Computed values

[HSE06 hybrid DFT] beta-Si₃N₄ [#176], Re atom occupying a Si lattice site (Re_Si), total magnetic moment 0 μB for q = -1 and 1 μB for q = -2, metastable configuration at q = -1 (remark: one charge is never the lowest (negative U); such barriers missed their lab check, and real ones can be far lower): electron capture barrier from Marcus theory (initial charge state -1) = 1.55 eV, nonradiative hole capture barrier in the Marcus approximation, charge state -2 before capture = 0.92 eV
[HSE06 hybrid DFT] baddeleyite-type HfO₂, Ir atom occupying a Hf lattice site (Ir_Hf), N↑ − N↓ equivalent to 1 μB at q = 0 and 0 μB at q = -1 (remark: the host also self-traps holes; such barriers missed their lab check, and real ones can be far lower): nonradiative hole capture barrier in the Marcus approximation, charge state -1 before capture = 0.88 eV
[HISS] Si, substitutional Ni atom (Ni_Si), N↑ − N↓ equivalent to 0 μB at q = 0 and 1 μB at q = -1 (remark: the spin is unsure; the carrier changes its orbital on the way; other motions may carry the capture; such barriers missed their lab check, and real ones can be far lower): electron capture barrier from Marcus theory (initial charge state 0) = 0.28 eV
[HSE06 hybrid DFT] GaN, Ga vacancy defect adjacent to a Mn atom occupying a Ga lattice site (v_Ga–Mn_Ga), N↑ − N↓ equivalent to 4 μB at q = +1 and 5 μB at q = 0 (remark: the spin is unsure; a lower electronic state was found; such barriers missed their lab check, and real ones can be far lower): electron capture barrier from Marcus theory (initial charge state +1) = 0.82 eV, nonradiative hole capture barrier in the Marcus approximation, charge state 0 before capture = 0.02 eV